Relaxed structures from a DFT study of Mg on Si's site next to interstitial O in SiC (P63mc)

They can include metastable forms and reference structures, such as a clean host or a free molecule. Learned potentials proposed many of the starting structures, and made any amorphous part.

A periodic cell (C200MgOSi199), relaxed in r2SCAN:
401
Lattice="15.3894 0 0 -7.6947 13.3276 0 0 0 20.1543" pbc="T T T"
Si 9.235 0.003 0
Si 12.31 0.003 0
Si 10.772 2.666 0
Si -3.078 5.33 0.001
Si 9.234 5.33 0.001
Si -1.539 7.994 0
Si 1.539 7.997 0
Si 4.616 7.997 0
Si 7.694 7.994 0
Si 10.772 7.993 0.001
Si 0.002 10.663 -0.001
Si 3.078 10.663 0.002
Si 6.153 10.663 -0.001
C -0.004 0.007 1.879
C 3.078 0.011 1.875
C 6.159 0.007 1.879
C 9.235 0.005 1.887
C 12.31 0.005 1.887
C -1.541 2.672 1.886
C 1.533 2.678 1.871
C 4.623 2.678 1.871
C 7.696 2.672 1.886
C 10.772 2.67 1.889
C -3.079 5.335 1.89
C -0.003 5.338 1.884
C 3.078 5.339 1.88
C 6.158 5.338 1.884
C 9.234 5.335 1.89
C -4.617 7.998 1.888
C -1.54 7.999 1.887
C 1.538 8.002 1.888
C 4.617 8.002 1.888
C 7.695 7.999 1.887
C -6.157 10.666 1.881
C -3.077 10.666 1.881
C 0.002 10.666 1.885
C 3.078 10.666 1.89
C 6.153 10.666 1.885
Si -0.001 1.785 2.51
Si 3.078 1.801 2.485
Si 6.156 1.785 2.51
Si 9.234 1.782 2.519
Si 12.311 1.782 2.519
Si -1.539 4.448 2.518
Si 7.695 4.448 2.518
Si 10.772 4.446 2.521
Si 1.537 4.455 2.508
Si 4.618 4.455 2.508
Si -3.078 7.112 2.519
Si -0.001 7.114 2.517
Si 3.078 7.115 2.517
Si 6.156 7.114 2.517
Si 9.233 7.112 2.519
Si -4.617 9.776 2.505
Si -1.535 9.777 2.508
Si 1.539 9.779 2.519
Si 4.616 9.779 2.519
Si 7.69 9.777 2.508
Si -6.159 12.448 2.498
Si -3.075 12.448 2.498
Si 0.002 12.444 2.513
Si 3.078 12.444 2.519
Si 6.153 12.444 2.513
C 0 1.787 4.404
C 3.078 1.827 4.36
C 6.156 1.787 4.404
C 9.233 1.784 4.414
C 12.311 1.784 4.414
C 10.772 4.449 4.417
C -1.54 4.451 4.414
C 1.536 4.466 4.399
C 4.62 4.466 4.399
C 7.695 4.451 4.414
C -3.079 7.116 4.417
C -0.003 7.121 4.413
C 3.078 7.122 4.411
C 6.158 7.121 4.413
C 9.234 7.116 4.417
C -4.617 9.779 4.399
C -1.532 9.78 4.401
C 1.538 9.783 4.415
C 4.617 9.783 4.415
C 7.687 9.78 4.401
C 0.003 12.445 4.404
C 3.078 12.446 4.413
C 6.152 12.445 4.404
C -6.157 12.454 4.386
C -3.077 12.454 4.386
Si -0.005 0.007 5.022
Si 6.161 0.007 5.022
Si 9.234 0.006 5.036
Si 12.311 0.006 5.036
Si 3.078 0.066 4.952
Si -1.538 2.672 5.037
Si 1.537 2.693 5.015
Si 4.618 2.693 5.015
Si 7.693 2.672 5.037
Si 10.772 2.671 5.039
Si -3.078 5.337 5.039
Si -0.002 5.345 5.034
Si 3.078 5.346 5.03
Si 6.157 5.345 5.034
Si 9.233 5.337 5.039
Si -4.617 8.004 5.036
Si -1.54 8.006 5.036
Si 1.538 8.007 5.037
Si 4.617 8.007 5.037
Si 7.695 8.006 5.036
Si -3.067 10.669 4.99
Si 0.002 10.673 5.036
Si 3.078 10.671 5.038
Si 6.153 10.673 5.036
Si 9.222 10.669 4.99
C 3.078 0.105 6.8
C 6.166 0.001 6.902
C 9.235 0.005 6.924
C 12.31 0.005 6.924
C 15.379 0.001 6.902
C -1.539 2.672 6.926
C 1.534 2.705 6.89
C 4.621 2.705 6.89
C 7.694 2.672 6.926
C 10.772 2.671 6.927
C -3.079 5.34 6.929
C 3.078 5.35 6.919
C 9.234 5.34 6.929
C -0.005 5.352 6.921
C 6.16 5.352 6.921
C -4.617 8.008 6.935
C -1.546 8.016 6.929
C 1.537 8.008 6.927
C 4.618 8.008 6.927
C 7.701 8.016 6.929
C -6.152 10.678 6.891
C -3.082 10.678 6.891
C -0.007 10.671 6.93
C 3.078 10.669 6.928
C 6.163 10.671 6.93
Si -4.617 11.654 7.215
Si 1.504 0.937 7.53
Si 4.652 0.937 7.53
Si 3.078 3.568 7.541
Si 7.697 0.892 7.56
Si 10.772 0.892 7.558
Si 13.848 0.892 7.56
Si -0.002 3.574 7.553
Si 6.158 3.574 7.553
Si 9.233 3.558 7.558
Si 12.312 3.558 7.558
Si -1.542 6.233 7.557
Si 1.538 6.23 7.555
Si 4.617 6.23 7.555
Si 7.697 6.233 7.557
Si 10.772 6.224 7.561
Si -3.084 8.902 7.556
Si 0 8.895 7.559
Si 3.078 8.893 7.558
Si 6.156 8.895 7.559
Si 9.239 8.902 7.556
Si -1.549 11.567 7.554
Si 1.537 11.559 7.558
Si 4.618 11.559 7.558
Si 7.704 11.567 7.554
O -4.617 12.034 8.844
C 1.343 1.013 9.348
C 4.813 1.013 9.348
C -0.026 3.602 9.447
C 3.078 3.559 9.437
C 6.181 3.602 9.447
C 7.731 0.882 9.455
C 10.772 0.888 9.454
C 13.814 0.882 9.455
C 9.237 3.556 9.453
C 12.308 3.556 9.453
C -1.544 6.227 9.454
C 1.538 6.227 9.452
C 4.617 6.227 9.452
C 7.7 6.227 9.454
C 10.772 6.216 9.458
C -3.068 8.855 9.466
C 0.003 8.887 9.458
C 3.078 8.888 9.455
C 6.153 8.887 9.458
C 9.223 8.855 9.466
C -1.551 11.548 9.464
C 7.706 11.548 9.464
C 1.541 11.551 9.456
C 4.614 11.551 9.456
C -4.617 11.184 9.845
Si 1.501 2.686 10.04
Si 4.654 2.686 10.041
Si -0.006 0.032 10.06
Si 6.161 0.032 10.06
Si 9.245 0.003 10.079
Si 12.3 0.003 10.079
Mg 3.078 0.259 10.074
Si -1.541 2.666 10.069
Si 7.696 2.666 10.069
Si 10.772 2.664 10.075
Si -3.077 5.327 10.079
Si -0.005 5.345 10.076
Si 3.078 5.327 10.069
Si 6.161 5.345 10.076
Si 9.232 5.327 10.079
Si -1.516 7.977 10.09
Si 1.544 7.996 10.079
Si 4.611 7.996 10.079
Si 7.671 7.977 10.09
Si 10.772 7.977 10.095
Si 0.011 10.663 10.085
Si 3.078 10.661 10.079
Si 6.144 10.663 10.085
Si -2.931 10.556 10.235
Si 9.086 10.556 10.235
C 1.54 2.648 11.95
C 4.615 2.648 11.95
C 7.692 2.657 11.963
C 10.772 2.66 11.966
C 13.852 2.657 11.963
C 0.004 5.322 11.967
C 3.078 5.321 11.961
C 6.152 5.322 11.967
C 9.231 5.323 11.969
C 12.313 5.323 11.969
C -1.528 7.979 11.981
C 1.541 7.989 11.97
C 4.614 7.989 11.97
C 7.683 7.979 11.981
C 10.772 7.983 11.982
C 0.005 10.651 11.978
C 3.078 10.657 11.969
C 6.15 10.651 11.978
C -1.541 13.314 11.965
C 1.541 13.32 11.97
C 4.614 13.32 11.97
C 7.696 13.314 11.965
C -3.035 10.608 12.078
C 9.19 10.608 12.078
C -4.617 13.242 12.138
Si 0.003 1.764 12.591
Si 3.078 1.751 12.591
Si 6.152 1.764 12.591
Si 9.232 1.77 12.595
Si 12.312 1.77 12.595
Si -1.535 4.431 12.595
Si 1.543 4.423 12.588
Si 4.612 4.423 12.588
Si 7.69 4.431 12.595
Si 10.772 4.434 12.597
Si -3.072 7.093 12.608
Si 0.01 7.09 12.605
Si 3.078 7.096 12.597
Si 6.145 7.09 12.605
Si 9.227 7.093 12.608
Si 1.546 9.766 12.603
Si 4.609 9.766 12.603
Si -6.175 12.411 12.639
Si -3.059 12.411 12.639
Si 0.001 12.434 12.6
Si 3.078 12.434 12.602
Si 6.154 12.434 12.6
Si -4.617 9.741 12.652
Si -1.499 9.737 12.659
Si 7.654 9.737 12.659
C -0.001 1.766 14.492
C 3.078 1.765 14.496
C 6.156 1.766 14.492
C 9.234 1.77 14.492
C 12.311 1.77 14.492
C -1.538 4.434 14.492
C 1.54 4.43 14.487
C 4.615 4.43 14.487
C 7.693 4.434 14.492
C 10.772 4.436 14.493
C -3.075 7.1 14.502
C 0.005 7.096 14.499
C 3.078 7.098 14.493
C 6.151 7.096 14.499
C 9.231 7.1 14.502
C -4.617 9.76 14.531
C -1.52 9.752 14.534
C 1.543 9.765 14.498
C 4.612 9.765 14.498
C 7.675 9.752 14.534
C -6.174 12.418 14.532
C -3.06 12.418 14.532
C 0.004 12.429 14.498
C 3.078 12.432 14.497
C 6.152 12.429 14.498
Si 1.537 2.655 15.112
Si 4.618 2.655 15.112
Si 7.694 2.657 15.113
Si 10.772 2.658 15.115
Si 13.851 2.657 15.113
Si 0.003 5.318 15.115
Si 3.078 5.32 15.111
Si 6.152 5.318 15.115
Si 9.232 5.32 15.118
Si 12.313 5.32 15.118
Si -1.531 7.978 15.135
Si 1.542 7.988 15.119
Si 4.613 7.988 15.119
Si 7.686 7.978 15.135
Si 10.772 7.981 15.133
Si -3.067 10.646 15.142
Si 9.222 10.646 15.142
Si 0.011 10.656 15.133
Si 3.078 10.656 15.121
Si 6.144 10.656 15.133
Si -4.617 13.31 15.118
Si -1.531 13.319 15.128
Si 1.54 13.322 15.117
Si 4.615 13.322 15.117
Si 7.686 13.319 15.128
C 1.538 2.659 17.002
C 4.617 2.659 17.002
C 7.695 2.661 17.003
C 10.772 2.661 17.004
C 13.849 2.661 17.003
C 0.001 5.325 17.004
C 3.078 5.326 17.001
C 6.155 5.325 17.004
C 9.233 5.324 17.007
C 12.312 5.324 17.007
C -1.537 7.986 17.018
C 1.54 7.992 17.007
C 4.615 7.992 17.007
C 7.693 7.986 17.018
C 10.772 7.986 17.017
C -3.075 10.652 17.023
C 0.005 10.659 17.017
C 3.078 10.659 17.009
C 6.15 10.659 17.017
C 9.231 10.652 17.023
C -4.617 13.32 17.008
C -1.534 13.324 17.014
C 1.54 13.324 17.007
C 4.615 13.324 17.007
C 7.689 13.324 17.014
Si 1.538 0.884 17.633
Si 4.617 0.884 17.633
Si 7.698 0.887 17.638
Si 10.772 0.886 17.636
Si 13.847 0.887 17.638
Si -0.001 3.549 17.632
Si 3.078 3.549 17.63
Si 6.156 3.549 17.632
Si 9.234 3.549 17.635
Si 12.311 3.549 17.635
Si -1.538 6.21 17.639
Si 1.539 6.214 17.634
Si 4.616 6.214 17.634
Si 7.693 6.21 17.639
Si 10.772 6.21 17.64
Si -3.077 8.875 17.645
Si 0.002 8.88 17.641
Si 3.078 8.882 17.638
Si 6.153 8.88 17.641
Si 9.232 8.875 17.645
Si -4.617 11.545 17.641
Si -1.536 11.547 17.642
Si 1.542 11.55 17.641
Si 4.614 11.55 17.641
Si 7.691 11.547 17.642
C 1.537 0.89 19.526
C 4.618 0.89 19.526
C 7.698 0.891 19.531
C 10.772 0.89 19.53
C 13.847 0.891 19.531
C -0.003 3.555 19.525
C 3.078 3.555 19.524
C 6.159 3.555 19.525
C 9.234 3.554 19.53
C 12.31 3.554 19.53
C -1.54 6.217 19.532
C 1.538 6.22 19.528
C 4.617 6.22 19.528
C 7.696 6.217 19.532
C 10.772 6.216 19.534
C -3.078 8.882 19.536
C 0 8.884 19.534
C 3.078 8.886 19.533
C 6.155 8.884 19.534
C 9.233 8.882 19.536
C -4.617 11.55 19.532
C -1.537 11.551 19.533
C 1.541 11.552 19.534
C 4.615 11.552 19.534
C 7.692 11.551 19.533
Si -0.003 0.003 20.148
Si 3.078 0.003 20.145
Si 6.158 0.003 20.148
Si 1.536 2.67 20.143
Si 4.62 2.67 20.143
Si 3.078 5.332 20.148
Si -6.157 10.662 20.15
Si -3.077 10.662 20.15
Si -1.541 2.667 20.152
Si 7.696 2.667 20.152
Si -0.001 5.332 20.151
Si 6.157 5.332 20.151

A periodic cell (C200MgOSi199, charge -1, net moment 1 μB), relaxed in r2SCAN:
401
Lattice="15.3894 0 0 -7.6947 13.3276 0 0 0 20.1543" pbc="T T T"
Si 9.235 0.003 0
Si 12.31 0.003 0
Si -1.541 2.668 -0.001
Si 7.696 2.668 -0.001
Si 10.772 2.667 0
Si 9.234 5.33 0.001
Si 12.311 5.33 0.001
Si -1.54 7.995 -0.001
Si 1.538 7.997 0
Si 4.616 7.997 0
Si 7.694 7.995 -0.001
Si 10.772 7.993 0
Si 3.077 10.664 0.001
C -0.005 0.007 1.878
C 3.077 0.011 1.873
C 6.16 0.007 1.878
C 9.235 0.005 1.887
C 12.309 0.005 1.887
C -1.542 2.671 1.887
C 1.531 2.678 1.87
C 4.623 2.678 1.87
C 7.696 2.671 1.887
C 10.772 2.669 1.889
C -3.079 5.334 1.891
C -0.004 5.338 1.885
C 3.077 5.339 1.881
C 6.158 5.338 1.885
C 9.234 5.334 1.891
C -4.617 7.997 1.887
C -1.54 7.998 1.887
C 1.538 8.001 1.888
C 4.617 8.001 1.888
C 7.695 7.998 1.887
C -6.158 10.664 1.879
C -3.077 10.664 1.879
C 0.002 10.666 1.884
C 3.077 10.666 1.889
C 6.153 10.666 1.884
Si -0.001 1.784 2.512
Si 3.077 1.802 2.484
Si 6.156 1.784 2.512
Si 9.233 1.781 2.52
Si 12.311 1.781 2.52
Si -1.54 4.447 2.52
Si 7.694 4.447 2.52
Si 10.772 4.446 2.522
Si 1.537 4.454 2.51
Si 4.618 4.454 2.51
Si -3.079 7.111 2.521
Si -0.001 7.113 2.519
Si 3.077 7.114 2.518
Si 6.156 7.113 2.519
Si 9.233 7.111 2.521
Si -4.617 9.775 2.506
Si -1.535 9.776 2.508
Si 1.539 9.778 2.52
Si 4.616 9.778 2.52
Si 7.69 9.776 2.508
Si -6.16 12.446 2.497
Si -3.075 12.446 2.497
Si 0.002 12.443 2.514
Si 3.077 12.443 2.52
Si 6.153 12.443 2.514
C 0 1.786 4.404
C 3.077 1.829 4.353
C 6.154 1.786 4.404
C 9.233 1.782 4.415
C 12.311 1.782 4.415
C -1.54 4.449 4.415
C 7.694 4.449 4.415
C 10.772 4.447 4.417
C 1.536 4.465 4.399
C 4.619 4.465 4.399
C -3.079 7.114 4.417
C -0.002 7.119 4.413
C 3.077 7.12 4.411
C 6.157 7.119 4.413
C 9.234 7.114 4.417
C -4.617 9.776 4.397
C -1.531 9.777 4.399
C 1.538 9.781 4.415
C 4.616 9.781 4.415
C 7.686 9.777 4.399
C 0.003 12.443 4.404
C 3.077 12.444 4.413
C 6.152 12.443 4.404
C -6.158 12.451 4.382
C -3.077 12.451 4.382
Si 3.077 0.066 4.946
Si -0.003 0.004 5.025
Si 6.158 0.004 5.025
Si 9.233 0.004 5.038
Si 12.311 0.004 5.038
Si -1.537 2.67 5.04
Si 1.539 2.69 5.018
Si 4.616 2.69 5.018
Si 7.692 2.67 5.04
Si 10.772 2.669 5.041
Si -3.078 5.335 5.042
Si -0.001 5.343 5.036
Si 3.077 5.344 5.033
Si 6.156 5.343 5.036
Si 9.233 5.335 5.042
Si -4.617 8.003 5.04
Si -1.539 8.004 5.038
Si 1.538 8.005 5.039
Si 4.617 8.005 5.039
Si 7.694 8.004 5.038
Si -3.066 10.665 4.993
Si 0 10.671 5.038
Si 3.077 10.669 5.04
Si 6.154 10.671 5.038
Si 9.221 10.665 4.993
C 3.077 0.11 6.777
C 9.234 0.003 6.925
C 12.31 0.003 6.925
C -1.537 2.669 6.927
C 1.536 2.702 6.892
C 4.619 2.702 6.892
C 7.692 2.669 6.927
C 10.772 2.668 6.928
C -3.078 5.336 6.93
C -0.004 5.347 6.922
C 3.077 5.348 6.92
C 6.159 5.347 6.922
C 9.233 5.336 6.93
C -4.617 8.003 6.936
C -1.544 8.01 6.927
C 1.537 8.006 6.927
C 4.618 8.006 6.927
C 7.699 8.01 6.927
C -6.154 10.669 6.885
C -3.081 10.669 6.885
C -0.008 10.669 6.929
C 3.077 10.667 6.928
C 6.163 10.669 6.929
C -1.533 13.326 6.902
C 7.688 13.326 6.902
Si -4.617 11.652 7.217
Si 1.513 0.93 7.537
Si 4.641 0.93 7.537
Si 3.077 3.565 7.545
Si 7.691 0.888 7.563
Si 10.772 0.888 7.56
Si 13.853 0.888 7.563
Si 0.001 3.569 7.557
Si 6.153 3.569 7.557
Si 9.231 3.555 7.56
Si 12.313 3.555 7.56
Si -1.54 6.229 7.56
Si 1.538 6.228 7.557
Si 4.617 6.228 7.557
Si 7.695 6.229 7.56
Si 10.772 6.221 7.563
Si -3.083 8.898 7.564
Si -0.002 8.892 7.56
Si 3.077 8.891 7.559
Si 6.157 8.892 7.56
Si 9.238 8.898 7.564
Si -1.555 11.563 7.557
Si 1.535 11.555 7.559
Si 4.619 11.555 7.559
Si 7.709 11.563 7.557
O -4.617 12.082 8.789
C 1.356 1.008 9.353
C 4.798 1.008 9.353
C 3.077 3.56 9.441
C 7.727 0.879 9.456
C 10.772 0.885 9.454
C 13.817 0.879 9.456
C -0.02 3.595 9.451
C 6.175 3.595 9.451
C 9.235 3.551 9.454
C 12.309 3.551 9.454
C -1.539 6.215 9.455
C 1.539 6.225 9.453
C 4.616 6.225 9.453
C 7.693 6.215 9.455
C 10.772 6.21 9.458
C -3.052 8.836 9.466
C 9.207 8.836 9.466
C 0.002 8.883 9.458
C 3.077 8.886 9.455
C 6.152 8.883 9.458
C -1.554 11.544 9.462
C 1.539 11.548 9.456
C 4.615 11.548 9.456
C 7.709 11.544 9.462
C -4.617 11.184 9.806
Si 1.51 2.673 10.048
Si 4.644 2.673 10.048
Si 0.006 0.028 10.059
Si 6.149 0.028 10.059
Si 9.241 0 10.079
Si 12.303 0 10.079
Mg 3.077 0.178 10.101
Si -1.537 2.662 10.07
Si 7.691 2.662 10.07
Si 10.772 2.661 10.075
Si -0.003 5.338 10.077
Si 3.077 5.325 10.071
Si 6.158 5.338 10.077
Si 9.231 5.324 10.078
Si 12.314 5.324 10.078
Si -1.52 7.969 10.086
Si 1.542 7.995 10.079
Si 4.613 7.995 10.079
Si 7.675 7.969 10.086
Si 10.772 7.979 10.088
Si 0.001 10.662 10.083
Si 3.077 10.66 10.079
Si 6.153 10.662 10.083
Si -2.967 10.554 10.208
Si 9.122 10.554 10.208
C 1.541 2.653 11.959
C 4.613 2.653 11.959
C 7.692 2.658 11.964
C 10.772 2.659 11.966
C 13.852 2.658 11.964
C 0.004 5.324 11.969
C 3.077 5.324 11.964
C 6.151 5.324 11.969
C 9.231 5.323 11.969
C 12.313 5.323 11.969
C -1.528 7.981 11.98
C 1.541 7.991 11.97
C 4.614 7.991 11.97
C 7.683 7.981 11.98
C 10.772 7.984 11.979
C 0.003 10.653 11.977
C 3.077 10.657 11.969
C 6.152 10.653 11.977
C -1.544 13.317 11.966
C 1.54 13.32 11.97
C 4.615 13.32 11.97
C 7.698 13.317 11.966
C -3.041 10.617 12.064
C 9.195 10.617 12.064
C -4.617 13.29 12.16
Si 3.077 1.745 12.613
Si 0.008 1.765 12.591
Si 6.147 1.765 12.591
Si 9.23 1.77 12.594
Si 12.314 1.77 12.594
Si -1.535 4.432 12.594
Si 1.542 4.423 12.59
Si 4.613 4.423 12.59
Si 7.689 4.432 12.594
Si 10.772 4.435 12.596
Si -3.073 7.097 12.604
Si 0.007 7.093 12.604
Si 3.077 7.097 12.596
Si 6.147 7.093 12.604
Si 9.228 7.097 12.604
Si -1.512 9.746 12.649
Si 7.667 9.746 12.649
Si -4.617 9.752 12.639
Si 1.542 9.768 12.6
Si 4.613 9.768 12.6
Si -6.152 12.43 12.633
Si -3.083 12.43 12.633
Si -0.006 12.437 12.596
Si 3.077 12.435 12.6
Si 6.161 12.437 12.596
C 0.001 1.768 14.495
C 3.077 1.786 14.518
C 6.154 1.768 14.495
C 9.233 1.772 14.492
C 12.311 1.772 14.492
C -1.538 4.436 14.493
C 1.539 4.436 14.491
C 4.616 4.436 14.491
C 7.693 4.436 14.493
C 10.772 4.437 14.493
C -3.076 7.101 14.501
C 0.004 7.099 14.5
C 3.077 7.101 14.494
C 6.151 7.099 14.5
C 9.231 7.101 14.501
C -4.617 9.763 14.526
C -1.522 9.755 14.53
C 1.542 9.767 14.498
C 4.613 9.767 14.498
C 7.676 9.755 14.53
C -6.177 12.419 14.533
C -3.057 12.419 14.533
C 0.003 12.431 14.497
C 3.077 12.433 14.496
C 6.152 12.431 14.497
Si 1.54 2.661 15.119
Si 4.615 2.661 15.119
Si 7.691 2.658 15.112
Si 10.772 2.659 15.113
Si 13.853 2.658 15.112
Si 0.003 5.322 15.114
Si 3.077 5.323 15.112
Si 6.152 5.322 15.114
Si 9.232 5.323 15.116
Si 12.313 5.323 15.116
Si -1.533 7.982 15.131
Si 1.541 7.99 15.117
Si 4.614 7.99 15.117
Si 7.687 7.982 15.131
Si 10.772 7.987 15.128
Si -3.068 10.652 15.137
Si 0.008 10.657 15.128
Si 3.077 10.658 15.118
Si 6.147 10.657 15.128
Si 9.223 10.652 15.137
Si -4.617 13.318 15.108
Si -1.535 13.319 15.127
Si 1.538 13.323 15.115
Si 4.616 13.322 15.115
Si 7.69 13.319 15.127
C 6.161 -0.001 17.015
C 15.383 -0.001 17.015
C 1.535 2.664 17.009
C 4.62 2.664 17.009
C 7.696 2.663 17.004
C 10.772 2.663 17.004
C 13.848 2.663 17.004
C -0.001 5.327 17.005
C 3.077 5.328 17.003
C 6.155 5.327 17.005
C 9.233 5.326 17.007
C 12.311 5.326 17.007
C -1.538 7.988 17.016
C 1.539 7.994 17.007
C 4.615 7.994 17.007
C 7.693 7.988 17.016
C 10.772 7.988 17.015
C -3.076 10.653 17.023
C 0.004 10.66 17.015
C 3.077 10.66 17.009
C 6.151 10.66 17.015
C 9.231 10.653 17.023
C -4.617 13.323 17.008
C 1.54 13.326 17.006
C 4.615 13.326 17.006
Si 1.538 0.885 17.633
Si 4.616 0.885 17.633
Si 7.697 0.888 17.637
Si 10.772 0.887 17.634
Si 13.848 0.888 17.637
Si -0.003 3.551 17.634
Si 3.077 3.551 17.632
Si 6.157 3.551 17.634
Si 9.233 3.55 17.634
Si 12.311 3.55 17.634
Si -1.539 6.213 17.638
Si 1.538 6.216 17.633
Si 4.616 6.216 17.633
Si 7.694 6.213 17.638
Si 10.772 6.213 17.638
Si -3.078 8.878 17.643
Si 0.001 8.882 17.639
Si 3.077 8.883 17.637
Si 6.154 8.882 17.639
Si 9.233 8.878 17.643
Si -4.617 11.548 17.638
Si -1.537 11.549 17.64
Si 7.692 11.549 17.64
Si 1.541 11.551 17.639
Si 4.614 11.551 17.639
C 1.537 0.891 19.527
C 4.618 0.891 19.527
C 7.698 0.891 19.531
C 10.772 0.89 19.53
C 13.846 0.891 19.531
C -0.005 3.557 19.527
C 3.077 3.557 19.526
C 6.16 3.557 19.527
C 9.235 3.554 19.531
C 12.31 3.554 19.531
C -1.541 6.218 19.532
C 1.537 6.221 19.529
C 4.617 6.221 19.529
C 7.696 6.218 19.532
C 10.772 6.217 19.533
C -3.079 8.882 19.535
C 0 8.885 19.533
C 3.077 8.886 19.532
C 6.155 8.885 19.533
C 9.233 8.882 19.535
C -4.617 11.551 19.531
C -1.537 11.551 19.533
C 1.54 11.553 19.533
C 4.614 11.553 19.533
C 7.692 11.551 19.533
Si -0.003 0.004 20.148
Si 3.077 0.004 20.144
Si 6.158 0.004 20.148
Si 1.534 2.67 20.143
Si 4.62 2.67 20.143
Si 3.077 5.333 20.149
Si -6.157 10.662 20.149
Si -3.078 10.662 20.149
Si -0.002 5.332 20.152
Si 6.157 5.332 20.152
Si 0.001 10.664 20.152
Si 6.154 10.664 20.152
